First-principles data

1. K4(CO3)(O2) (P-1), species: CO2: r2SCAN energy given off on taking up CO2 3.37 eV per molecule, mass that the first step takes up as CO2 8.9 %
2. cubic double perovskite TaScBa$_2$O$_6$: r2SCAN energy given off on taking up CO2 1.29 eV per molecule, mass that the first step takes up as CO2 14.8 %
3. Ba2ScOsO6 (Fm-3m): r2SCAN energy given off on taking up CO2 1.14 eV per molecule, mass that the first step takes up as CO2 10.9 %
4. NbBiBa$_2$O$_6$ (R$\bar{3}$, no. 148): r2SCAN (remark: the crystal is unstable) energy given off on taking up CO2 2.61 eV per molecule
5. double perovskite OsScSr$_2$O$_6$: r2SCAN energy given off on taking up CO2 1.28 eV per molecule, mass that the first step takes up as CO2 11.6 %
6. ReSr$_2$O$_5$ (C2/m, no. 12): r2SCAN (remark: the crystal is unstable) energy given off on taking up CO2 1.93 eV per molecule
7. NbCrSr$_2$O$_6$ (I4/m, no. 87): r2SCAN energy given off on taking up CO2 1.30 eV per molecule, mass that the first step takes up as CO2 15.9 %
8. PtRaO$_3$ (P6$_3$mc, no. 186), species: CO2: r2SCAN energy given off on taking up CO2 1.56 eV per molecule, mass that the first step takes up as CO2 9.4 %